Simulation summary

We ran HSE06 on r2SCAN geometries on an O atom (bonded to 3 Ga; 1.90 Å from the defect) at interstitial H (charge -1; as a hydroxyl; nearest metals Ga at 2.4 Å, Ga at 2.5 Å, Ga at 2.6 Å, Ga at 3.0 Å and In at 3.1 Å) in a-In–Ga–Zn–O with cation ratio In:Ga:Zn = 1:4:1 (remark: such values missed their lab check; a learned potential made the glass; metals trap two of the electrons, and in HSE06 such forms are almost never as stable as charge +1) and found that its ¹⁷O quadrupole coupling constant (C_Q) is 4.24 MHz.
We ran LAK on r2SCAN geometries on an O atom (bonded to 2 In and 1 Ga; 3.21 Å from the defect) at interstitial H (charge -1; as a hydroxyl; nearest metals Ga at 2.7 Å, Ga at 2.7 Å, In at 2.8 Å, In at 2.8 Å and Ga at 3.2 Å) in amorphous In-Ga oxide (In:Ga = 3:1) (remark: such values missed their lab check; a learned potential made the glass; metals trap two of the electrons, and in HSE06 such forms are almost never as stable as charge +1; includes a lasting rearrangement of the glass) and found that its ¹⁷O quadrupole coupling constant (C_Q) is 4.63 MHz.
We ran r2SCAN on an O atom (bonded to 2 Ga and 1 Zn; 2.96 Å from the defect) at an O vacancy holding two H (charge +2; as one H on metal and a hydroxyl; the missing O was bonded to 3 Ga; nearest metals Ga at 1.6 Å, Ga at 2.6 Å, Ga at 3.0 Å, Ga at 3.3 Å and Ga at 3.3 Å) in amorphous oxide of Ga and Zn in the atomic ratio 5:1 (remark: such values missed their lab check; a learned potential made the glass; the sign means little, as η is near 1) and found that its ¹⁷O quadrupole coupling constant (C_Q) is 5.63 MHz and its quadrupole asymmetry parameter η is 0.91.
We ran LAK on r2SCAN geometries on an O atom (bonded to 3 In and 1 Zn; 3.70 Å from the defect) at an O vacancy (charge 0; the missing O was bonded to 4 In; nearest metals In at 1.4 Å, In at 2.0 Å, In at 2.4 Å, In at 2.8 Å and Zn at 3.7 Å) in amorphous In-Zn oxide (In:Zn = 2:1) (remark: such values missed their lab check; a learned potential made the glass) and found that its ¹⁷O quadrupole coupling constant (C_Q) is 1.11 MHz.
When an O atom (bonded to 1 Ga and 2 Zn at 1.79 to 1.95 Å) in amorphous oxide of Ga and Zn in the atomic ratio 1:5 (pristine structure from quench run 7) is calculated with HSE06 on r2SCAN geometries (remark: such values missed their lab check; a learned potential made the glass; the sign means little, as η is near 1), the ¹⁷O quadrupole coupling constant (C_Q) is -3.94 MHz.
When an O atom (bonded to 1 In and 3 Zn at 1.97 to 2.05 Å) in amorphous oxide of In and Zn in the atomic ratio 1:2 (pristine structure from quench run 5) is calculated with r2SCAN (remark: such values missed their lab check; a learned potential made the glass), the ¹⁷O quadrupole coupling constant (C_Q) is -3.15 MHz and the quadrupole asymmetry parameter η is 0.77.
We ran r2SCAN on an O atom (bonded to 3 In; 2.20 Å from the defect) at an O vacancy (charge +2; the missing O was bonded to 3 In and 1 Zn; nearest metals In at 2.0 Å, Zn at 2.2 Å, In at 2.2 Å, In at 2.9 Å and Zn at 3.1 Å) in a-In–Ga–Zn–O with cation ratio In:Ga:Zn = 10:1:1 (remark: such values missed their lab check; a learned potential made the glass; includes a lasting rearrangement of the glass) and found that its ¹⁷O quadrupole coupling constant (C_Q) is 5.56 MHz and its quadrupole asymmetry parameter η is 0.42.
When an O atom (bonded to 2 Ga and 2 Zn at 1.84 to 2.06 Å) in amorphous oxide of Ga and Zn in the atomic ratio 1:1 (pristine structure from quench run 8) is calculated with HSE06 on r2SCAN geometries (remark: such values missed their lab check; a learned potential made the glass), the ¹⁷O quadrupole coupling constant (C_Q) is -3.20 MHz.
When an O atom (bonded to 5 Zn; 2.71 Å from the defect) at an O vacancy (charge 0; the missing O was bonded to 2 In and 2 Zn; nearest metals In at 1.5 Å, Zn at 2.0 Å, In at 2.5 Å, Zn at 2.5 Å and Zn at 3.3 Å) in amorphous In-Zn oxide (In:Zn = 1:5) is calculated with LAK on r2SCAN geometries (remark: such values missed their lab check; a learned potential made the glass; includes a lasting rearrangement of the glass), the ¹⁷O quadrupole coupling constant (C_Q) is -2.02 MHz.
We ran LAK on r2SCAN geometries on an O atom (bonded to 2 In, 1 Ga and 1 Zn; 3.39 Å from the defect) at an O vacancy with one H 2.3 Å away (charge -1; as H on metal; the missing O was bonded to 1 In and 2 Ga; the metals nearest to the vacant site are Ga at 1.7 Å, In at 1.7 Å, Ga at 2.2 Å, Zn at 3.2 Å and In at 3.2 Å) in a-In–Ga–Zn–O with cation ratio In:Ga:Zn = 2:1:1 (remark: such values missed their lab check; a learned potential made the glass; it may ionize in a larger cell; metals trap two of the electrons, and in HSE06 such forms are almost never as stable as charge +1) and found that its ¹⁷O quadrupole coupling constant (C_Q) is -1.85 MHz.
We ran LAK on r2SCAN geometries on an O atom (bonded to 3 In and 1 Zn; 3.88 Å from the defect) at interstitial H (charge -1; as a hydroxyl; nearest metals Zn at 2.4 Å, Zn at 2.9 Å, In at 2.9 Å, Zn at 2.9 Å and In at 3.0 Å) in amorphous oxide of In and Zn in the atomic ratio 1:3 (remark: such values missed their lab check; a learned potential made the glass; it may ionize in a larger cell; metals trap two of the electrons, and in HSE06 such forms are almost never as stable as charge +1; includes a lasting rearrangement of the glass) and found that its ¹⁷O quadrupole coupling constant (C_Q) is 3.75 MHz.
When an O atom (bonded to 3 In and 1 Zn; to 2 In and 1 Zn without the defect; 3.93 Å from the defect) at interstitial H (charge +1; as a hydroxyl; nearest metals Ga at 2.3 Å, In at 2.5 Å, Ga at 2.8 Å, In at 2.9 Å and Zn at 3.0 Å) in a-In–Ga–Zn–O with cation ratio In:Ga:Zn = 5:1:3 is calculated with r2SCAN (remark: such values missed their lab check; a learned potential made the glass; includes a lasting rearrangement of the glass), the ¹⁷O quadrupole coupling constant (C_Q) is -2.50 MHz and the quadrupole asymmetry parameter η is 0.59.
We ran HSE06 on r2SCAN geometries on an O atom (bonded to 2 Ga and 1 Zn at 1.81 to 1.99 Å) (the lower in coupling of 2 such) in amorphous oxide of Ga and Zn in the atomic ratio 2:1 (pristine structure from quench run 6) (remark: such values missed their lab check; a learned potential made the glass; the sign means little, as η is near 1) and found that its ¹⁷O quadrupole coupling constant (C_Q) is -2.65 MHz.
When an O atom (bonded to 2 In and 2 Zn at 1.97 to 2.27 Å) in amorphous oxide of In and Zn in the atomic ratio 1:1 (pristine structure from quench run 6) is calculated with HSE06 on r2SCAN geometries (remark: such values missed their lab check; a learned potential made the glass), the ¹⁷O quadrupole coupling constant (C_Q) is 4.11 MHz.
We ran HSE06 on r2SCAN geometries on an O atom (bonded to 2 Ga and 2 Zn; 3.13 Å from the defect) at interstitial H (charge -1; as a hydroxyl; nearest metals Zn at 2.4 Å, Ga at 2.4 Å, In at 2.7 Å, Zn at 2.8 Å and Zn at 2.8 Å) in a-In–Ga–Zn–O with cation ratio In:Ga:Zn = 1:3:2 (remark: such values missed their lab check; a learned potential made the glass; metals trap two of the electrons, and in HSE06 such forms are almost never as stable as charge +1) and found that its ¹⁷O quadrupole coupling constant (C_Q) is -3.27 MHz.
We ran r2SCAN on an O atom (bonded to 2 In and 2 Ga at 1.94 to 2.21 Å) (the lower in coupling of 2 such) in amorphous In-Ga oxide (In:Ga = 1:1) (defect-free, quenched sample 8) (remark: such values missed their lab check; a learned potential made the glass) and found that its ¹⁷O quadrupole coupling constant (C_Q) is 2.60 MHz and its quadrupole asymmetry parameter η is 0.29.
When an O atom (bonded to 3 Ga; 3.99 Å from the defect) at interstitial H (charge +1; as a hydroxyl; nearest metals Ga at 2.4 Å, Ga at 2.5 Å, Ga at 2.7 Å, Ga at 3.0 Å and Ga at 3.5 Å) in amorphous Ga2O3 is calculated with HSE06 on r2SCAN geometries (remark: such values missed their lab check; a learned potential made the glass; includes a lasting rearrangement of the glass), the ¹⁷O quadrupole coupling constant (C_Q) is 5.75 MHz.
We ran HSE06 on r2SCAN geometries on an O atom (bonded to 2 In and 1 Zn; to 2 In and 2 Zn without the defect; 3.93 Å from the defect) at an O vacancy holding one H (charge -1; as H on metal; the missing O was bonded to 1 In, 1 Ga and 2 Zn; nearest metals Zn at 1.6 Å, Zn at 1.8 Å, Ga at 2.2 Å, In at 2.3 Å and Zn at 2.6 Å) in a-In–Ga–Zn–O with cation ratio In:Ga:Zn = 1:3:6 (remark: such values missed their lab check; a learned potential made the glass; it may ionize in a larger cell; metals trap two of the electrons, and in HSE06 such forms are almost never as stable as charge +1) and found that its ¹⁷O quadrupole coupling constant (C_Q) is 4.71 MHz.
When an O atom (bonded to 1 In and 2 Ga; 3.89 Å from the defect) at interstitial H (charge -1; as a hydroxyl; nearest metals Ga at 2.6 Å, Ga at 2.6 Å, Ga at 2.8 Å, Ga at 2.8 Å and In at 3.0 Å) in amorphous oxide of In and Ga in the atomic ratio 1:5 is calculated with HSE06 on r2SCAN geometries (remark: such values missed their lab check; a learned potential made the glass; the structure isn't a minimum in HSE06; metals trap two of the electrons, and in HSE06 such forms are almost never as stable as charge +1; includes a lasting rearrangement of the glass), the ¹⁷O quadrupole coupling constant (C_Q) is 5.11 MHz.
We ran HSE06 on r2SCAN geometries on an O atom (bonded to 2 In and 2 Zn; 2.81 Å from the defect) at an O vacancy with one H 3.4 Å away (charge -1; as H on metal; the missing O was bonded to 3 In and 1 Ga; the metals nearest to the vacant site are Ga at 1.5 Å, Zn at 1.9 Å, Ga at 2.2 Å, Zn at 3.2 Å and Ga at 3.3 Å) in amorphous form of InGaZnO4 (remark: such values missed their lab check; a learned potential made the glass; metals trap two of the electrons, and in HSE06 such forms are almost never as stable as charge +1) and found that its ¹⁷O quadrupole coupling constant (C_Q) is 4.01 MHz.
We ran LAK on r2SCAN geometries on an O atom (bonded to 1 In, 1 Ga and 1 Zn; 3.19 Å from the defect) at an O vacancy holding one H (charge +1; as H on metal; the missing O was bonded to 1 In and 2 Zn; nearest metals Zn at 1.9 Å, Zn at 2.0 Å, In at 2.1 Å, In at 3.3 Å and Ga at 3.4 Å) in a-In–Ga–Zn–O with cation ratio In:Ga:Zn = 3:1:2 (remark: such values missed their lab check; a learned potential made the glass) and found that its ¹⁷O quadrupole coupling constant (C_Q) is 5.27 MHz.
When an O atom (bonded to 3 Ga; 3.90 Å from the defect) at interstitial H (charge -1; as a hydroxyl; nearest metals Ga at 2.4 Å, In at 2.7 Å, Ga at 2.8 Å, Ga at 3.1 Å and Ga at 3.2 Å) in amorphous oxide of In and Ga in the atomic ratio 1:2 is calculated with HSE06 on r2SCAN geometries (remark: such values missed their lab check; a learned potential made the glass; metals trap two of the electrons, and in HSE06 such forms are almost never as stable as charge +1; includes a lasting rearrangement of the glass), the ¹⁷O quadrupole coupling constant (C_Q) is 3.75 MHz.
When an O atom (bonded to 3 In and 1 Zn; 2.63 Å from the defect) at an O vacancy holding two H (charge +2; as one H on metal and a hydroxyl; the missing O was bonded to 2 In and 1 Zn; nearest metals Zn at 1.9 Å, In at 2.3 Å, In at 2.5 Å, Zn at 2.7 Å and In at 3.4 Å) in amorphous In-Zn oxide (In:Zn = 5:1) is calculated with HSE06 on r2SCAN geometries (remark: such values missed their lab check; a learned potential made the glass), the ¹⁷O quadrupole coupling constant (C_Q) is 0.99 MHz.
When an O atom (bonded to 2 Ga and 1 Zn; 4.00 Å from the defect) at an O vacancy (charge 0; the missing O was bonded to 2 Ga and 1 Zn; nearest metals Zn at 1.5 Å, Ga at 1.9 Å, Ga at 2.4 Å, Ga at 2.9 Å and Zn at 3.2 Å) in amorphous Ga-Zn oxide (Ga:Zn = 1:2) is calculated with LAK on r2SCAN geometries (remark: such values missed their lab check; a learned potential made the glass; includes a lasting rearrangement of the glass), the ¹⁷O quadrupole coupling constant (C_Q) is 4.76 MHz.